CsK3H4 [I4/mmm]; r2SCAN meta-GGA; ΔH_f -0.26 eV/atom
PdAuAgIn [P42/mmc]; optB88-vdW; ΔH_f -0.22 eV/atom
Cd1 Hg1 O7 Zn5 [R3m, #160]; r2SCAN+D4; ΔH_f -1.35 eV/atom
Cd2 Hg1 Se3 [Cc, #9]; r2SCAN+SOC (remark: doubtful: it includes the strain energy of another functional's geometry); ΔH_f -0.60 eV/atom
Li1 Na1 Te1 [Pnma, #62]; r2SCAN meta-GGA; ΔH_f -1.18 eV/atom
kesterite Ag2ZnSnTe4; DFT-LDA; ΔH_f -0.15 eV/atom
CdHg3Se3Te [Cm]; r2SCAN meta-GGA; ΔH_f -0.33 eV/atom
Br1 H1 S1 Tl2 [P2_1/m, #11]; AM05 (remark: doubtful: it includes the strain energy of another functional's geometry); ΔH_f -0.45 eV/atom
Co2 Cu1 Ti3 [P-3m1, #164]; r2SCAN+rVV10; ΔH_f -0.29 eV/atom
Al1 La2 Te1 [P4/mmm, #123]; r2SCAN meta-GGA; ΔH_f -1.00 eV/atom
TaNbWRu3 [Pm]; r2SCAN meta-GGA; ΔH_f -0.22 eV/atom
Mg1 Pd1 Zn1 Zr1 [F-43m, #216]; HSE06 hybrid DFT (remark: doubtful: it includes the strain energy of another functional's geometry); ΔH_f -0.55 eV/atom